Calculated properties

formula  space group  case  theory  remark  work function [eV]  experiment
PtSi (001) surface  Pnma  outer planes as cut: Si/Si/Pt/Pt at depths of 0.0/1.0/1.7/2.3 Å, axes: 5.7 × 3.6 × 6.0 Å  RPBE//rev-vdW-DF2  not checked against measurements  4.79  PtSi (Pnma): work function = 5.4 eV (approximate mid-value of reported values)
PtAl$_{2}$ (331) surface  Fm$\bar{3}$m  outer planes as cut: Pt/Al/Al/Pt at depths of 0.0/0.3/1.0/1.4 Å  optB88-vdW//rev-vdW-DF2  not checked against measurements  4.61  -